Computed values

With SOGGA, we obtain for VMo2PtSe8 (P2/m, no. 10) a calculated energy gap of 0.0 eV. With DFT-r2SCAN, we obtain for scandium phosphide (P-6m2, no. 187) (+3% uniaxial strain along [11-20]) a DOS within ~0.2 eV of EF of 0.122 states/eV per atom, a strain energy Es of 7.164 meV atom⁻¹ and a uniaxial tensile stress (negative in compression) of 3.925 GPa. Calculations on PtTi4Al5 (P4/m, no. 83) with vdW-DF-C09 yield a calculated energy gap of 0.0 eV. Calculations on C5FeO5 (C2/c, no. 15) (at 1.5 GPa) with HSE06+D3 (remark: doubtful) yield a reciprocal of the direction-averaged inverse hole effective mass of 5.486 m0. With MS0, we obtain for Fe9Ge (C2/m) (+2.4% uniaxial strain along [001]) a magnetic moment of 2.1 μB/atom. Calculations on ZnBeSeTe (P3m1, no. 156) with DFT (LDA) yield a calculated energy gap of 1.0 eV. Calculations on monoclinic zirconia (P21/c, no. 14) (+6.75% shear strain between [100] and [010]) with vdW-DF2 yield a strain energy Es of 18.72 meV atom⁻¹ and a shear stress τ of 6.808 GPa. With DFT-PBEsol, we obtain for Ru2NiSnSi2 (P4/mmm, no. 123) (remark: without LO-TO splitting) a highest Γ-point phonon frequency of 389 1/cm. Calculations on MnCu3Zn4 (P4/mmm, no. 123) (-0.75% biaxial strain in the (100) plane) with DFT-PBEsol yield a magnetic moment of 0.3 μB/atom. With SOGGA11, we obtain for Mn2Ni3 (R-3m, no. 166) (-3.6% biaxial strain in the (10-10) plane, other dimensions held) (remark: doubtful) a magnetic moment of 0.2 μB/atom. With DFT-r2SCAN, we obtain for Y6IrS12 (R-3, no. 148) (remark: doubtful: two programs disagree under PBEsol) a maximum site-projected spin moment of 0.859 Bohr magnetons. With DFT-PBEsol, we obtain for ordered Cu3Si0.5Ge0.5 (Pmm2, no. 25) (-3% uniaxial strain along [100], other dimensions held) a reflectance (589 nm) of 50.27 %, an index of refraction at 589 nm of 2.950, an Im(ñ) at 589 nm of 2.851, an index of refraction at 193 nm of 1.417 and an Im(ñ) at 193 nm of 2.076. With HISS, we obtain for NiPtF6 (R-3) (remark: doubtful) a reciprocal of the direction-averaged inverse hole effective mass of 3.906 m0. Calculations on LuSF (R-3m, no. 166) (+2.25% shear strain between [0001] and [11-20]) with DFT-PBEsol yield a static εr of 15. With r2SCAN+rVV10, we obtain for MgTaCoAu (P4mm, no. 99) (on the lattice of MgTaPtAu) a DOS within ~0.2 eV of EF of 0.746 states/eV per atom and an average Fermi velocity of 3.226 10⁵ m/s. Calculations on C10H14FeN4O12 (P-1, no. 2) (at 8 GPa) with mBJ (remark: doubtful: the run may have ended in a false, metastable or unconverged electronic or spin state) yield a magnetic moment of 0.0 μB/atom. With DFT-PBEsol, we obtain for Hg4SSe2Te (P-4m2, no. 115) an elastic stiffness constant C44 of 20.72 GPa, a ν_VRH of 0.372, a polycrystalline longitudinal sound velocity of 2.964 km s⁻¹, a speed of sound (shear waves, polycrystal) of 1.338 km s⁻¹ and a θD^el of 145.5 K. With DFT-HSE06, we obtain for W3CrO12 (Cm, no. 8) (at 5 GPa) a calculated energy gap of 2.2 eV. With TASK, we obtain for ordered Sn0.5Si0.5Pb3 (Amm2, no. 38) a DOS within ~0.2 eV of EF of 0.444 states/eV per atom. Calculations on germanium tetrafluoride (C2/c, no. 15) (+2% biaxial strain in the (010) plane) with DD-r2SCANH yield a calculated lowest direct bandgap of 13.24 eV. Calculations on monoclinic barium bismuthate (C2/m, no. 12) (+1.5% uniaxial strain along [001]) with DFT-r2SCAN yield a strain energy Es of 1.713 meV atom⁻¹ and a uniaxial tensile stress (negative in compression) of 2.349 GPa. With DFT-r2SCAN, we obtain for γ-Si3N4 (Fd-3m) (-1.5% biaxial strain in the (111) plane) a strong-absorption edge at α = 10 × 10⁴ cm⁻¹ of 6.669 eV, a reflectance (589 nm) of 14.18 %, an index of refraction at 589 nm of 2.208, an Im(ñ) at 589 nm of 0.000, an index of refraction at 193 nm of 2.711 and an Im(ñ) at 193 nm of 0.089. As measured, unstrained Si3N4 (amorphous) has a refractive index of 2 (at 1060 nm, 298 K). Calculations on AuInGeS4 (I-4, no. 82) with DFT-PBEsol yield a formation energy from the elements of -0.3 eV per atom. Calculations on AgAl (Pm-3m, no. 221) with DFT-PBEsol yield a formation energy from the elements of 0.0 eV per atom.